Computed values

formula; symmetry; case; theory; remark; result
AgBiF4; R-3m, no. 166; -; r2SCAN+D3(BJ); doubtful; hole effective mass (harmonic mean over directions) 3.848 m₀
Ga4InN5; R-3m, no. 166; -0.5% biaxial strain in the (0001) plane; GFN1-xTB (tight binding); -; average volume per atom 11.6 Å³ per atom
Ni2AsSb; P-6m2, no. 187; -; DFT-PBEsol; -; formation energy from the elements -0.29 eV/atom
AuCdSn2; P-3m1, no. 164; -3% biaxial strain in the (10-10) plane; PET-OMat-S (machine-learned potential); -; "strain energy 8.634 meV/atom; average of the two in-plane principal stresses (tension taken as positive) -1.873 GPa"
CuTiF6; P-1, no. 2; on the lattice of CuSnF6; HSEsol; -; total magnetic moment per atom 0.12 Bohr magnetons per atom
Ba2Mn3As2O2; I-4m2, no. 119; -3% uniaxial strain along [110], other dimensions held; DFT-HSE06; -; largest atomic spin magnetic moment 3.918 μ_B
PtSi; P63mc, no. 186; -; DFT-PBEsol; -; "density of states within about 0.2 eV of the Fermi energy 0.318 states/eV per atom; mean magnitude of the group velocity on the Fermi surface 9.364 10⁵ m/s; total-energy difference E − E_Pnma 377.1 meV/atom"
rock salt HfC; -; -; DFT (LDA); without LO-TO splitting; highest-frequency Γ mode without LO–TO splitting 461 cm^-1
Hf3TiS8; P2/m, no. 10; +0.75% biaxial strain in the (001) plane; PBE+D3(BJ); -; "longest Hf bond length in the first coordination shell 2.537 Å; out-of-plane strain ε_⊥ for the (001) orientation -0.292 %"
YInAl2N4; C2/m, no. 12; -; PBE0; -; calculated E_gap 3.81 eV
La2Ni8GaCu; P-6m2, no. 187; -; DFT-PBEsol; -; "calculated density 8.601 g/cc; nearest-neighbor distance averaged over all atoms 2.495 Å; a-axis lattice constant 5.028 Å; lattice parameter c 7.765 Å; average distance from the Cu site to its 6 nearest neighbors 2.442 Å"
NaMgAs; P4/nmm, no. 129; -0.75% biaxial strain in the (001) plane; WC; -; "strain energy 0.616 meV/atom; average of the two in-plane principal stresses (tension taken as positive) -0.589 GPa"